First-principles data

With r2SCAN meta-GGA, we obtain for CuPN2 in I-42d (+0.8% biaxial strain in the (100) plane) an energy relative to the unstrained cell of 1.186 meV/atom and a mean in-plane stress, positive in tension of 2.785 GPa.